According to r2SCAN, GeZrTiO6 (P3m1) (on the lattice of HfZrTiO6) has a calculated band gap E_g of 1.9 eV. According to PBE, SnMg3O4 (#221) has a calculated band gap E_g of 0.0 eV.